First-principles data

| Formula | Symmetry | System | Theory | Remark | Surface energy [J/m²] |
|---|---|---|---|---|---|
| Sb2 Sr1 Zn2 | P-3m1 | (10-11)-oriented surface, 10.4 Å thick layer | r²SCAN+D4 | doubtful: it includes the strain energy of another functional's geometry | 0.71 |
| Co2 Si2 Zr1 | I4/mmm | (100)-oriented surface, 7.4 Å thick layer | PBEsol | - | 2.89 |